DFT-PBEsol gives the (100) facet of HfZrO4 (HZO) (space group #59) (5.4 Å thin film) a surface energy γ of 1.83 J/m². rigid-ion Morse (force field) predicts that the (11-20) facet of Al2O3 (alumina) (space group #148) (4.8 Å thin film) has a surface energy γ of 2.41 J/m². When Al2O3 (phase not stated) is measured, the mean surface energy is 0.905 J/m² (polycrystal). DFT-PBEsol gives the (010) facet of indium aluminum phosphide In2AlP3 (space group #9) (10.5 Å thin film) a surface energy γ of 0.68 J/m². DFT-PBEsol gives the (110) facet of Li-Ag-Cd compound Li2AgCd (space group #216) (9.1 Å thin film) a surface energy γ of 0.85 J/m². DFT-PBE predicts that a scheelite-type barium tungstate(001) slab (space group #88) (9.7 Å thin film) has a surface energy γ of 0.34 J/m². DFT-PBE gives the (11-20) facet of yttrium scandium indium nitride Y2ScInN4 (space group #166) (5.0 Å thin film) (remark: doubtful: it includes the strain energy of another functional's geometry) a surface energy γ of 2.18 J/m². DFT-PBEsol predicts that the (010) surface of PdSeS (space group P21/c) (5.8 Å film) has a surface energy γ of 0.42 J/m². DFT-PBE gives a cubic indium nitride(110) slab (7.1 Å thin film) (remark: doubtful: it includes the strain energy of another functional's geometry) a surface energy γ of 1.30 J/m².